Simulation summary

rev-vdW-DF2 run on SiH(CH3)3 on F-precovered Mo(110) (10.7 F/nm²), surface cell area 1.12 nm² (remark: the layer rearranges into a higher form than its reference, and a lower one may exist; the layer has a lower arrangement that the search missed) finished: shortest bond from adsorbate H to surface Mo = 1.91 Å, longest C-Si bond length within the adsorbate = 1.87 Å, Si-H bond length within the adsorbate = 1.60 Å